compound & system & method & remark & closest-contact distance between adsorbate C and surface F atoms not bonded to each other [Å] & largest C-O bond length change, adsorbed minus free molecule [Å] & largest C-H bond length change, adsorbed minus free molecule [Å] & largest O-H bond length change, adsorbed minus free molecule [Å] \\
\hline
acetic acid adsorbed on TiN(111), with a full layer of F in the places of the next N & coverage 1.08 per nm², intact & r²SCAN+rVV10 & an idealized termination & 2.74 & -0.003 & 0.002 & 0.001 \\